Computed values

transition-state theory on rev-vdW-DF2//r2SCAN+rVV10 predicts that the reaction O-H* + WCl5 → O-WCl4* + HCl on amorphous SiO2 with 4.1 OH per nm² (1.45 nm² cell, gas at 10 Pa) (remark: this method missed its lab check on sticking probabilities; a lower path may exist; one patch of a glass that a learned potential made; the saddle may be that of another motion; the slab has a lower form) has a Arrhenius activation energy of the reaction from the adsorbed state (250 °C) of 0.59 eV, a log10 of the rate constant of the reaction from the adsorbed state in s⁻¹ (250 °C) of 8.0, a log10 of the reverse rate constant in s⁻¹ (250 °C) of 11.9 and a log10 of the reaction probability per collision (250 °C) of -1.3.
RPBE//r2SCAN+rVV10 predicts that the reaction HF(g) → HF(surface, split or whole) on hydroxylated bixbyite In2O3(111) slab with 3.4 OH_br per nm² plus 0.6 adsorbed HF per nm² (lateral cell area of 1.78 nm²) (remark: not checked against measurements) has a mean reaction energy (from zero up to this coverage) of -0.96 eV.
scalar-relativistic r2SCAN predicts that a single gas-phase pair of neutral Mo atoms (in the lowest electronic state located) has an energy of the next electron configuration found above the lowest (0.3 Å apart) of 0.20 eV, an energy of the next electron configuration found above the lowest (0.35 Å apart) of 0.91 eV, an energy of the next electron configuration found above the lowest (0.4 Å apart) of 0.33 eV, an energy of the next electron configuration found above the lowest (0.45 Å apart) of 0.47 eV, an energy of the next electron configuration found above the lowest (0.5 Å apart) of 0.11 eV and an energy of the next electron configuration found above the lowest (0.6 Å apart) of 0.22 eV.
B2GP-PLYP-D3(BJ)//ωB97X-D3(BJ) gives the gas-phase dissociation Zn(OSiMe3) → Zn + OSiMe3 (remark: not checked against measurements) a bond dissociation energy at 0 K of 2.11 eV.
PBE0-D4//rev-vdW-DF2 predicts that solid Al(C7H9O2)3 (C7H9O2 has SMILES CC(=O)C1=C([O-])CCC1) (crystal of discrete molecules packed in P21/c, 4 f.u. in the primitive cell) (remark: the same calculation in rev-vdW-DF2 missed its lab check on differences between like compounds) has a static sublimation energy (no vibrations) of 163.8 kJ/mol, a sublimation enthalpy at 298 K (estimated as the static energy minus 2RT) of 158.8 kJ/mol and a D4 dispersion part of the static sublimation energy of 178.5 kJ/mol.
DD-RSH-CAM gives Ru on Al's site in alpha-Al2O3 (R-3c) a lowest stable charge of -5 e.
ωB97M-V//ωB97X-D3(BJ) predicts that the gas-phase ion-pair formation e⁻ + Ti(OiPr)2 → Ti(OiPr)⁺ + OiPr⁻ + e⁻ (remark: not checked against measurements) has a thermochemical threshold energy at 0 K of 9.16 eV.
r2SCAN-D4//ωB97X-D3(BJ) gives gas-phase negative ion formation via e⁻ + SiF2ClBr → SiFClBr⁻ + F (remark: not checked against measurements) a thermochemical threshold energy at 0 K of 3.85 eV.
HSE06 (relaxed in HSE06) predicts that interstitial F in amorphous In-Ga-Zn oxide (In:Ga:Zn = 1:3:2) (at a site where it rests at charge -1 as a fluoride ion, with F bonded to In at 2.12 Å, Zn at 2.35 Å, In at 2.39 Å, Fermi level at the conduction band minimum, against ½F2) (remark: a learned potential made the glass; not checked against measurements; one site in one model) has a formation energy (charge -1) of -3.45 eV.
r2SCAN with semicore states gives an In atom (bonded to 5 O at 2.09 to 2.42 Å) in low-density amorphous structure of InGaZnO4 at 5.53 grams per cubic centimetre (quenched, defect-free, sample ID 2) (remark: such values missed their lab check, which had only other elements; a learned potential made the glass) a quadrupole coupling C_Q of ¹¹⁵In of -228 MHz.
r2SCAN (VASP) gives interstitial Pt at the intrinsic stacking fault on (111) in Si (Fd-3m) (charge 0, relative to its lowest site in the bulk) (remark: not checked against measurements) a site energy (0.0 Å from the fault's middle, beside 6 Si) of -0.425 eV, a site energy (1.6 Å from the fault's middle, beside 6 Si) of -0.199 eV and a site energy (3.0 Å from the fault's middle, beside 6 Si) of -0.200 eV.
PBEsol ΔSCF on r2SCAN+rVV10 geometries predicts that a Cl atom (bonded to Hf, and to Hf of the surface; one of 2 alike) of intact adsorbed HfCl4 on fluorinated monoclinic HfO2(001), with 7.6 bridging F per nm² (coverage 0.95 per nm²) (remark: its lab check passed, but had no case like this; one of several forms of this termination; the surface is metastable, as it has a lower form) has a core-level Cl 2p3/2 binding energy (from the vacuum level of the adsorbate-free surface, calibrated to one measured line) of 204.73 eV.
r2SCAN on r2SCAN+rVV10 geometries predicts that La in place of Zr at the 180° domain wall on (010) in polar orthorhombic (Pca21) ZrO2 (with the tetragonal pattern reversed and the polar layers in register, which is locally Pbca, charge -1, defect at (0, 0, 0) of the non-polar parent's cell, one defect per 54 Å² of wall, wall moving with oxygen crossing the cation plane) (remark: not checked against measurements) has a barrier for the same area of wall without the defect of 0.688 eV.
DD-PBE0 on r2SCAN geometries gives bismuth interstitial in amorphous Al2O3 (mean of per-cell minimum-energy sites) (remark: not checked against measurements; a learned potential made the glass) a transition level above valence band (+3/+1) of 3.71 eV, a transition level above valence band (+1/0) of 4.96 eV and a transition level above valence band (0/-1) of 4.96 eV.
ωB97M-V//ωB97X-D3(BJ) predicts that the formation of the ZrO⁺/Cl⁻ ion pair in electron collisions with free ZrOCl molecules (remark: not checked against measurements) has a thermochemical threshold energy at 0 K of 7.91 eV.
optB88-vdW//rev-vdW-DF2 predicts that layer of H adatoms on the (110) surface of NiAl with mixed Al-Ni termination (simulation cell of 0.94 nm² in the surface plane) (remark: not checked against measurements; the surface itself rearranges) has a mean formation energy per adsorbate (21.3 per nm², against H2(g)) of 0.04 eV and a mean formation energy per adsorbate (23.4 per nm², against H2(g)) of 0.08 eV.
PBEsol on rescaled r2SCAN geometries (VASP) predicts that substitutional As on the Si site at the (5,3) triple Shockley stacking fault on the (0001) plane in SiC (P63mc, #186) (4H structure, Zhdanov symbol written toward the silicon face, +1 charge state, energy zero at its cubic site in the bulk on the lower-energy side of the polar stacking fault) (remark: not checked against measurements; uncertain by about 0.01 eV from the potential step across the fault) has a site energy (0.9 Å from the fault's middle towards the anion face, in cubic stacking) of 0.152 eV, a site energy (1.6 Å from the fault's middle towards the cation face, in hexagonal stacking) of 0.193 eV and a site energy (3.5 Å from the fault's middle towards the anion face, in cubic stacking) of 0.085 eV.
ωB97M-V//r2SCAN+rVV10 gives EtSH adsorbed on bare hexagonal La2O3(0001) (coverage 0.83 per nm², reacted: split into C2H5S (on La) and H (on O), 1 S-H bond opened) (remark: not checked against measurements; other products may be lower) a reactive adsorption energy from the gas (negative if exothermic) of -1.30 eV.
rev-vdW-DF2 on r2SCAN+rVV10 geometries gives isolated Pb atom on a suspended pristine 1T-SnS2 monolayer (remark: the same calculation in r2SCAN+rVV10 missed its lab check; may not be converged; the highest hop lies on one face, not in the crossing) an energy relative to the free atom (at the transition state for passing through) of -0.81 eV.
optB88-vdW//rev-vdW-DF2 predicts that flake-C10 adsorbed on Mo(321) (flake-C10: two fused rings of six bare carbon atoms) (remark: the same calculation in rev-vdW-DF2 missed its lab check) has a formation energy (against CH4(g) and H2(g)) of 13.48 eV.
ωB97X-D3(BJ) predicts that the gas-phase oxidative addition NbCp(CO)3 + Si2H6 → Nb(SiH3)2Cp(CO)3 has a Si-Si distance (broken bond, in the product) of 4.77 Å, a Si-Si Mayer bond order (broken bond, in the product) of 0.00, a Nb-Si distance (new bond in the product) of 2.65 Å, a Nb-Si Mayer bond order (new bond in the product) of 0.76 and a Hirshfeld charge on the Nb in the product of 0.29 e.
scalar-relativistic r2SCAN predicts that an isolated pair of neutral Ca and Xe atoms (lowest electronic state found) has an energy of the next electron configuration found above the lowest (1.5 Å apart) of 0.02 eV, an energy of the next electron configuration found above the lowest (1.6 Å apart) of 0.53 eV and an energy of the next electron configuration found above the lowest (2.4 Å apart) of 0.97 eV.
ωB97M-V//ωB97X-D3(BJ) gives the gas-phase dissociative ionization e⁻ + GaMe2(tBu) → GaMe(tBu) + CH3⁺ + 2 e⁻ (remark: not checked against measurements) a thermochemical threshold energy at 0 K of 12.93 eV.
r2SCAN with semicore states gives an O atom (bonded to 2 In and 1 Zn at 1.91 to 2.26 Å) in amorphous In-Ga-Zn-O (In:Ga:Zn = 1:1:2) (quenched, defect-free, sample ID 1) (remark: such values missed their lab check; a learned potential made the glass) a quadrupole coupling C_Q of ¹⁷O of 3.69 MHz.
LAK on r2SCAN geometries gives a Zn atom (bonded to 4 O at 1.90 to 2.17 Å) in amorphous In-Ga-Zn-O (In:Ga:Zn = 2:1:3) (quenched, defect-free, sample ID 1) (remark: such values missed their lab check; a learned potential made the glass) a quadrupole coupling C_Q of ⁶⁷Zn of 29.2 MHz.
r2SCAN+rVV10 predicts that 1T-HfS2 monolayer, free-standing, with one top-side S point vacancy and one Ga atom (adatom binding site reached from the lower side) has a Bader charge of Ga of 0.68 e, a Hirshfeld moment of Ga of 0.00 μB, a net spin moment of 1 μB and a shortest Ga-S distance of 2.68 Å.
CCSD(T)//ωB97X-D3(BJ) predicts that gaseous HfCl(OMe) (name: chloro(methoxo)hafnium) (remark: not checked against measurements; the spin-orbit correction may lower a closed shell slightly too much) has a vertical ionization energy of 7.50 eV, an adiabatic ionization energy of 7.01 eV, a vertical electron affinity of 0.54 eV and an adiabatic electron affinity of 0.68 eV.
rev-vdW-DF2//r2SCAN+rVV10 gives the reaction Co(tfac)2* → Co(tfac)2(g) (tfac = trifluoroacetylacetonate) at the added Co atom (originally bonded to 3 Co) on Co(0001) with an adatom (1.31 nm² cell) (remark: not checked against measurements; another spin state is close in energy; crowded by its periodic images) a desorption energy of the etch product of 2.98 eV.
r2SCAN + transition-state theory gives O-site vacancy in 1:5 Ga:Zn amorphous oxide (cation atomic ratio) (realization no. 4 of the 150-atom cell) (remark: a learned potential made the glass; not checked against measurements) a log10 of the defect's diffusivity in cm²/s (at 100 °C, Fermi level at the conduction band minimum, with trapping at charge 0) of -17.9, a log10 of the defect's diffusivity in cm²/s (at 200 °C, Fermi level at the conduction band minimum, with trapping at charge 0) of -14.3, a log10 of the defect's diffusivity in cm²/s (at 300 °C, Fermi level at the conduction band minimum, with trapping at charge 0) of -12.0 and a log10 of the defect's diffusivity in cm²/s (at 400 °C, Fermi level at the conduction band minimum, with trapping at charge 0) of -10.4.
HSE06//r2SCAN+rVV10 predicts that the reaction O(surface) + Cl2(g) → 2 Cl(surface) + 1/2 O2(g) on initially bare (110) surface of rutile SnO2 after exchanging 4.7 oxygen atoms per square nanometer for 2 chlorine atoms apiece (lateral cell area of 1.29 nm²) (remark: not checked against measurements; sensitive to the slab's thickness) has a mean reaction energy (from zero up to this coverage) of -0.76 eV.
r²SCAN gives Co impurity at the Σ5 (210)[001] symmetric tilt grain boundary in face-centered cubic Rh (one impurity atom per 0.81 nm²) (remark: only its sign was checked against measurements; the host has moments that may be an artifact) a Rice-Wang change in the work of separation per solute atom (negative if embrittling) (solute at its most stable site on either fracture surface) of -0.17 eV and a change in the work of separation per area (solute at its most stable site on either fracture surface) of -0.03 J/m².
PBE0-D3(BJ)/SMD//B3LYP-D4 gives the aqueous cleavage of the In-N bond of [In(OH)3-NH2]⁻ (a cluster model of InN in an alkali) by OH⁻ (3 further explicit waters, etchant at 1 mol/L, hydrolysis) (remark: this method missed its lab check; continuum solvation is poor at so high a charge; the metal has fewer neighbors than in many solids, so may react far more easily than its film; the metal may hold too few waters; ωB97M-V's barriers on metals are below measured ones) a Gibbs energy barrier at 25 °C (largest rise from the reactants or any minimum reached first) of 19.7 kJ/mol and a log10 of the Eyring rate per bond in s⁻¹ (25 °C, 1 mol/L of etchant) of 9.3.